First-principles data

CuAgIn4Sn4 (space group Amm2) was studied in HSE06, where its E_form equals 0.09 eV per atom.
SnHgLi2Te4 (space group I-42m) was studied in r²SCAN, where its E_form equals -0.58 eV per atom.
Within HSE06, Al5TiRh4 (space group P4/mmm) (remark: doubtful: it includes the strain energy of another functional's geometry) is found to have an E_form of -1.17 eV per atom.
AlGa5Ag2 (space group I4/mmm) was studied in PBEsol, where its E_form equals 0.04 eV per atom.
Within mBEEF, Al3In2P4Sb (space group R3m) (remark: doubtful: it includes the strain energy of another functional's geometry) is found to have an E_form of -0.43 eV per atom.
BeCd2SSe2 (space group P3m1) was studied in PBEsol, where its E_form equals -0.61 eV per atom.
Zn3CdSeTe3 (space group Amm2) was studied in PBEsol, where its E_form equals -0.44 eV per atom.
Ce2N2Se (space group P-3m1) was studied in r²SCAN, where its E_form equals -1.90 eV per atom.
SnHfS3Te (space group P3m1) was studied in PET-MAD-S 1.6 (machine-learned potential) (remark: doubtful: it includes the strain energy of another functional's geometry), where its E_form equals -1.02 eV per atom.
Within MACE-MPA-0 (machine-learned potential), ReAlB4 (space group P6/mmm) is found to have an E_form of -0.04 eV per atom.
SrNa2SiO4 (space group I-42m) was studied in PBEsol, where its E_form equals -2.51 eV per atom.
Cu2BeSiTe4 (space group I-42m) was studied in HSE06, where its E_form equals -0.26 eV per atom.
Within LDA, InMgNO (space group Pmc21) is found to have an E_form of -1.47 eV per atom.
Within MACE-MPA-0 (machine-learned potential), Ti3O (space group Cmcm) is found to have an E_form of -1.25 eV per atom.
Within r²SCAN+SOC, SnCSi (space group P-3m1) is found to have an E_form of 0.43 eV per atom.
CuPdRuNb (space group Pmmm) was studied in SCAN, where its E_form equals -0.25 eV per atom.